compound; symmetry; system; theory; remark; result
La3Sb4Sc4Y; I4mm; +5.4% shear strain between [001] and [100]; PBEsol; without LO-TO splitting; highest phonon wavenumber at q = 0 (without LO–TO splitting) 240 cm-1
Br6Li2RbSb; R-3; -1.6% biaxial strain in the (0001) plane; vdW-DF-cx; without LO-TO splitting; highest phonon wavenumber at q = 0 (without LO–TO splitting) 319 cm-1
SnGe; P-3m1; at 1 GPa; r2SCAN+SOC; -; average volume per atom 28 Å³/atom
S4SnW; P-6m2; -; BEEF-vdW; -; heat of formation -0.4 eV per atom
HfPt2Se8Sn; P2/m; -1.2% uniaxial strain along [100]; TASK; -; calculated minimum direct band gap 1.297 eV
V3NbRu2; P4/mmm; -; HSE06; -; density of states within about 0.2 eV of the Fermi energy 0.715 states/eV per atom
Na5LiCl3Br3; P1; -; BEEF-vdW; -; CBM effective mass 0.46 m0
AlGa3P4; Pmm2; -; r2SCAN; -; average volume per atom 20 Å³/atom
In2SnS; I-42d; +2.25% uniaxial strain along [110]; revTPSS; -; calculated VBM–CBM gap 0.0 eV
Sc4AuZn3; P4/mmm; -; HSE06; -; heat of formation -0.5 eV per atom
Mo2SSeTe2; R3m; -2.4% biaxial strain in the (0001) plane; revPBE0; -; calculated minimum direct band gap 2.394 eV
Sc3Ru2Pt; P4/mmm; -; SevenNet-0 (machine-learned potential); -; min. optical phonon freq. at Γ (imag. as negative) 57.70 cm-1